At the DFT-r2SCAN level, the (11-20) surface of Ca4PdAu2Ag (R-3m) (5.0 Å film) shows a calculated band gap of 0.00 eV. At the HISS+SOC level, InAlAsSb (P3m1) shows a calculated band gap of 0.41 eV. At the DFT-HSE06 level, Cs3NaAu2As2 (#6) shows a calculated band gap of 1.28 eV. At the DFT-HSE06 level, a (10-10)-oriented slab of BaSr2Au6 (thickness ≈ 7 Å, indexed as {11-20} in the underlying hexagonal cell, Ag substituted for the outermost Au) shows a calculated band gap of 0.00 eV. According to optB86b-vdW, a (1 1 0)-oriented Ti3Co2Cu surface (#123) (8.3 Å thick film) has a calculated band gap of 0.00 eV. According to DFT-PBEsol, Cu8LiZn5 (#12) has a calculated band gap of 0.00 eV. At the HSE06+D3 level, OsHCl6 (#12) shows a calculated band gap of 1.73 eV. According to DFT-r2SCAN, a (1 0 0)-oriented aluminum sulfide surface (#12) (7.4 Å thick film) has a calculated band gap of 2.13 eV. As measured, bulk Al2S3 (wurtzite) has a band gap of 4.1 eV (298 K). According to DFT-r2SCAN, a (1 0 0)-oriented Zr3GeO surface (#63) (3.5 Å thick film) has a calculated band gap of 0.00 eV. According to DFT-HSE06, Cd6Se4TeS (C222) has a calculated band gap of 1.49 eV. At the GAM level, Ag3Zn6GaB2O12 (#23) shows a calculated band gap of 0.79 eV. At the DFT-HSE06 level, a (100)-oriented slab of Zn2InAl2 (film thickness ~10 Å, plane indexed on the ordered lattice, Mg replacing the outermost In atoms) shows a calculated band gap of 0.00 eV. At the DFT-HSE06 level, MgAlGaHfO6 (#146) shows a calculated band gap of 6.48 eV. According to DFT-r2SCAN, a (1 1 0)-oriented HfNbMn2 surface (#123) (4.3 Å thick film) has a calculated band gap of 0.00 eV. According to rev-vdW-DF2, a (1 1 0)-oriented SrHN surface (#107) (13.2 Å thick film) has a calculated band gap of 0.72 eV. According to DFT-HSE06, NaLiCuAs (#40) has a calculated band gap of 0.97 eV.